{"compound": "BiAsTe3", "space_group": "No. 11", "method": "r2SCAN+rVV10", "remark": "without LO-TO splitting", "highest zone-center phonon frequency [cm-1]": 192}
{"compound": "Zn2Ca2As3", "space_group": "No. 12", "method": "r²SCAN", "remark": "without LO-TO splitting", "highest zone-center phonon frequency [cm-1]": 254}